Calculated properties

Formula	Case	Method	Remark	Result
single Li atom on freestanding 1T-HfS₂ monolayer with two S vacancies at nearest sites on opposite faces	-	HSE06+rVV10 on r²SCAN+rVV10 geometries	the same calculation in r2SCAN+rVV10 missed its lab check	relative energy of the permeation transition state (reference: isolated atom) -0.58 eV; E_TS for penetration vs. adatom on the pristine sheet 2.17 eV
the gas-phase ion-pair formation e⁻ + MoCl3(NH2) → MoCl3⁺ + NH2⁻ + e⁻	-	ωB97M-V//ωB97X-D3(BJ)	not checked against measurements	thermochemical onset at 0 K 11.45 eV
O vacancy with added S near the amorphous Al₂O₃/amorphous InGaZn₄O₇ interface	0.1 Å into the amorphous Al2O3 from interface 1	DFT (r2SCAN)	one site in one model; one charge is only metastable; the glass itself may hold the carrier; the defect moves or rebonds away from this site; its depth differs with its charge; the same calculation in HSE06 missed its lab check	trap energy E_T − E_V for the +2/+1 transition, with respect to the a-InGaZn₄O₇ valence band 1.36 eV
Pt in place of one Pd atom 2.3 Å below the Pd(111) surface	-	BEEF-vdW on rescaled rev-vdW-DF2 geometries	the same calculation in rev-vdW-DF2 missed its lab check on pure metals	formation energy of substitutional Pt on the Pd site (referenced to the elemental solids) -0.04 eV; energy of segregation from the corresponding site 4.5 Å deep to this site (negative if favorable) 0.03 eV